Simulation summary

Ba2La3Sn4 (P21/c)
functional: r²SCAN
elastic stiffness C46: -0.1 GPa

SnGe2F6 (C2/c)
functional: r2SCAN+rVV10
elastic stiffness C11: 27.0 GPa
elastic stiffness C12: 20.4 GPa
elastic stiffness C13: -0.1 GPa
elastic stiffness C22: 28.8 GPa
elastic stiffness C23: 8.2 GPa
elastic stiffness C33: 38.0 GPa

LaIrGa5 (P4/mmm)
functional: r²SCAN
elastic stiffness C11: 182 GPa
elastic stiffness C12: 37.0 GPa
elastic stiffness C13: 55.3 GPa
elastic stiffness C33: 168 GPa
elastic stiffness C44: 54.9 GPa
elastic stiffness C66: 43.8 GPa

YAg7Al5 (Imm2)
functional: r²SCAN
elastic stiffness C11: 166 GPa
elastic stiffness C12: 61.8 GPa
elastic stiffness C13: 59.5 GPa
elastic stiffness C22: 180 GPa
elastic stiffness C23: 63.0 GPa
elastic stiffness C33: 196 GPa